First-principles data

a 4-atom Pd cluster on Rh(111) (lowest form found, unreacted with the surface) was studied in PBEsol (remark: the same calculation in r2SCAN+rVV10 missed its lab check; a larger cell may hold a lower, longer shape), where its binding energy per atom against isolated adatoms (positive if bound) equals 0.35 eV, its energy to detach one atom as an isolated adatom equals 0.56 eV, its energy per atom relative to the bulk metal equals 0.37 eV, its binding energy per atom against free atoms (positive if bound) equals 4.07 eV and its energy to split into adsorbed clusters of 2 and 2 atoms equals 0.79 eV.
a 4-atom Pd cluster on Si(111), with one CH3 on each top Si atom (lowest form found, unreacted with the surface) was studied in r²SCAN+rVV10 (remark: this method missed its lab check; may include a change of the surface itself; an atom lies within the surface; the lowest form lies wholly beneath the top layer; the flat form isn't level), where its binding energy per atom against isolated adatoms (positive if bound) equals 0.32 eV.
Within RPBE, a cluster of 4 Fe atoms on the clean W termination of WC(0001) (lowest-energy structure found, unreacted with the surface) (remark: the same calculation in r2SCAN+rVV10 missed its lab check) is found to have a binding energy per atom against isolated adatoms (positive if bound) of 0.20 eV, an energy to detach one atom as an isolated adatom of 0.32 eV, an energy per atom relative to the bulk metal of 0.36 eV, a binding energy per atom against free atoms (positive if bound) of 3.91 eV and an energy to split into adsorbed clusters of 2 and 2 atoms of 0.45 eV.
Within RPBE, Ta_6 cluster adsorbed on Pt(111) (lowest-energy structure found, unreacted with the surface) (remark: the same calculation in r2SCAN+rVV10 missed its lab check; a larger cell may hold a lower, longer shape; rests on an intact structure that is metastable against reacting with the surface) is found to have a binding energy per atom against isolated adatoms (positive if bound) of -0.49 eV, an energy to detach one atom as an isolated adatom of -0.47 eV, an energy per atom relative to the bulk metal of 0.51 eV, a binding energy per atom against free atoms (positive if bound) of 6.96 eV, an energy to split into adsorbed clusters of 4 and 2 atoms of 0.04 eV and an energy to split into adsorbed clusters of 3 and 3 atoms of 0.43 eV.